Simulation summary

| compound | symmetry | case | theory | remark | result |
|---|---|---|---|---|---|
| RbZn$_{4}$As$_{3}$ | P4/mmm | ε$_{biax}$ = -1.5% in the (001) plane | PET-OMat-S (machine-learned potential) | - | energy difference ΔE with respect to the unstrained lattice 2.248 meV/atom; mean in-plane normal stress in the tension-positive convention -0.980 GPa |
| HfZr$_{2}$TiO$_{8}$ | Cm | -3.6% [100] uniaxial strain | SevenNet-0 (machine-learned potential) | - | energy difference ΔE with respect to the unstrained lattice 5.794 meV/atom; uniaxial stress σ (positive in tension) -3.550 GPa |
| ZrSnSe4 | - | sheet, +1.2% biaxial strain in its plane | PET-OMat-S (machine-learned potential) | - | energy difference ΔE with respect to the unstrained lattice 2.494 meV/atom; average in-plane stress (tensile positive) 0.754 N/m |
| GeSc$_{2}$TeS$_{3}$ | Imm2 | ε$_{biax}$ = +1.2% in the (001) plane | PET-OMat-S (machine-learned potential) | - | energy difference ΔE with respect to the unstrained lattice 2.568 meV/atom; mean in-plane normal stress in the tension-positive convention 1.444 GPa |
| Cu3Ge | P-6m2 | -0.75% biaxial strain in the (0001) plane | PBE | doubtful | energy difference ΔE with respect to the unstrained lattice 0.931 meV/atom |
| ZrMoSe4 | - | sheet, +2% uniaxial strain in its plane, at right angles to a shortest lattice vector, other dimensions held | PET-OMAD-S (machine-learned potential) | - | energy difference ΔE with respect to the unstrained lattice 2.897 meV/atom; in-plane uniaxial stress (+ tensile, − compressive) 1.339 N/m |
| GeSe | - | freestanding sheet, uniaxial strain ε$_{xx}$ = +4.8%, x ∥ shortest lattice vector | PET-OMAD-S (machine-learned potential) | - | energy difference ΔE with respect to the unstrained lattice 7.435 meV/atom; in-plane uniaxial stress (+ tensile, − compressive) 1.258 N/m |
| AlTaO$_{4}$ | Cmc2$_{1}$ | ε$_{biax}$ = +0.75% in the (001) plane | PBEsol | - | energy difference ΔE with respect to the unstrained lattice 1.193 meV/atom; mean in-plane normal stress in the tension-positive convention 2.346 GPa |
| ThCr2Si2-type BaNi$_{2}$As$_{2}$ | - | under uniaxial strain of +3% in the [001] direction, other dimensions fixed | MACE-MPA-0 (machine-learned potential) | - | energy difference ΔE with respect to the unstrained lattice 3.166 meV/atom; uniaxial stress σ (positive in tension) 1.540 GPa |
| Ga$_{4}$TeSe$_{3}$ | P3m1 | under uniaxial strain of +2.4% in the [11-20] direction, other dimensions fixed | SevenNet-l3i5+D3(BJ) (machine-learned potential) | - | energy difference ΔE with respect to the unstrained lattice 2.911 meV/atom; uniaxial stress σ (positive in tension) 1.458 GPa |
| YBiTe$_{3}$ | R3m | ε$_{biax}$ = +1.6% in the (0001) plane | LDA | - | energy difference ΔE with respect to the unstrained lattice 3.133 meV/atom; mean in-plane normal stress in the tension-positive convention 1.078 GPa |
| TaNb$_{2}$VO$_{10}$ | Pm | under uniaxial strain of +2% in the [010] direction, other dimensions fixed | PET-MAD-S 1.6 (machine-learned potential) | - | energy difference ΔE with respect to the unstrained lattice 4.518 meV/atom; uniaxial stress σ (positive in tension) 5.307 GPa |
| Zn2GeSiN4 | P21 | +2.25% shear strain between [001] and [010] | MACE-MPA-0 (machine-learned potential) | - | energy difference ΔE with respect to the unstrained lattice 1.619 meV/atom; shear component of the stress tensor 2.053 GPa |
| In$_{2}$SeS | P-6m2 | ε$_{biax}$ = -0.8% in the (0001) plane | SevenNet-l3i5+D3(BJ) (machine-learned potential) | - | energy difference ΔE with respect to the unstrained lattice 1.060 meV/atom; mean in-plane normal stress in the tension-positive convention -0.760 GPa |
| Y3Pd4 | R-3 | +4.5% uniaxial strain along [0001] | PET-MAD-S 1.6 (machine-learned potential) | - | energy difference ΔE with respect to the unstrained lattice 9.551 meV/atom; uniaxial stress σ (positive in tension) 3.188 GPa |
| cubic ScN | - | ε$_{biax}$ = +2.4% in the (001) plane | PBE | - | energy difference ΔE with respect to the unstrained lattice 15.75 meV/atom; mean in-plane normal stress in the tension-positive convention 9.101 GPa |
| CoPtCu | P3m1 | ε$_{biax}$ = +1.5% in the (0001) plane | EAM (force field) | - | energy difference ΔE with respect to the unstrained lattice 5.202 meV/atom; mean in-plane normal stress in the tension-positive convention 4.360 GPa |
| Li$_{2}$TiO$_{3}$ | C2/c | biaxially strained by -2.4% in the (001) plane, cell otherwise fixed | rigid-ion Morse (force field) | - | energy difference ΔE with respect to the unstrained lattice 11.74 meV/atom; mean in-plane normal stress in the tension-positive convention -9.391 GPa |
| CaF2-type NiSi$_{2}$ | - | -0.8% [001] uniaxial strain | PET-OMAD-S (machine-learned potential) | - | energy difference ΔE with respect to the unstrained lattice 0.309 meV/atom; uniaxial stress σ (positive in tension) -0.967 GPa |
| Ti4MoN5 | R-3m | -3% uniaxial strain along [0001] | PET-OMAD-S (machine-learned potential) | - | energy difference ΔE with respect to the unstrained lattice 6.284 meV/atom; uniaxial stress σ (positive in tension) -7.068 GPa |
| SnGe$_{3}$ | R3m | biaxially strained by +2% in the (11-20) plane, cell otherwise fixed | PET-MAD-S 1.6 (machine-learned potential) | - | energy difference ΔE with respect to the unstrained lattice 8.155 meV/atom; mean in-plane normal stress in the tension-positive convention 2.392 GPa |
| Ag$_{2}$Al$_{2}$SeS$_{3}$ | C2 | ε$_{biax}$ = -3% in the (001) plane | MACE-MPA-0 (machine-learned potential) | - | energy difference ΔE with respect to the unstrained lattice 8.706 meV/atom; mean in-plane normal stress in the tension-positive convention -2.053 GPa |
| HfCl$_{4}$ | P2/c | +0.5% [001] uniaxial strain | PBE+D3(BJ) | - | energy difference ΔE with respect to the unstrained lattice -0.038 meV/atom; uniaxial stress σ (positive in tension) 0.174 GPa |
| EuCo$_{2}$Si$_{2}$ | I4/mmm | biaxially strained by -3% in the (001) plane, cell otherwise fixed | MACE-MPA-0 (machine-learned potential) | - | energy difference ΔE with respect to the unstrained lattice 27.01 meV/atom; mean in-plane normal stress in the tension-positive convention -9.969 GPa |
| tetragonal ZrO$_{2}$ | - | +0.8% [100] uniaxial strain | PET-OMAD-S (machine-learned potential) | - | energy difference ΔE with respect to the unstrained lattice 0.512 meV/atom; uniaxial stress σ (positive in tension) 1.883 GPa |
| half-Heusler MgCuSb | - | ε$_{biax}$ = +1.5% in the (001) plane | PET-MAD-S 1.6 (machine-learned potential) | - | energy difference ΔE with respect to the unstrained lattice 3.061 meV/atom; mean in-plane normal stress in the tension-positive convention 1.623 GPa |
| Fe$_{7}$Co | Im-3m | under uniaxial strain of -3% in the [110] direction, other dimensions fixed | MEAM (force field) | - | energy difference ΔE with respect to the unstrained lattice 11.70 meV/atom; uniaxial stress σ (positive in tension) -11.09 GPa |
| Al2GaInN4 | Pm, no. 6 | under +1.5% shear between [001] and [010] | PBE | - | energy difference ΔE with respect to the unstrained lattice 0.775 meV/atom; shear component of the stress tensor 1.365 GPa |
| SiO2 | P6222 | +2% biaxial strain in the (11-20) plane | Vashishta (force field) | - | energy difference ΔE with respect to the unstrained lattice 3.086 meV/atom; mean in-plane normal stress in the tension-positive convention 1.778 GPa |
| KAgBr$_{2}$ | P-3m1 | biaxially strained by +1.5% in the (0001) plane, cell otherwise fixed | LDA | - | energy difference ΔE with respect to the unstrained lattice 2.714 meV/atom; mean in-plane normal stress in the tension-positive convention 1.045 GPa |
| CuNi$_{2}$O$_{4}$ | Fd-3m | ε$_{biax}$ = +1.6% in the (001) plane | MACE-MPA-0 (machine-learned potential) | - | energy difference ΔE with respect to the unstrained lattice 1.607 meV/atom; mean in-plane normal stress in the tension-positive convention 1.526 GPa |
| Pb6SSe3Te2 | Pm | +1.5% uniaxial strain along [001] | PET-OMat-S (machine-learned potential) | - | energy difference ΔE with respect to the unstrained lattice 0.530 meV/atom; uniaxial stress σ (positive in tension) 0.364 GPa |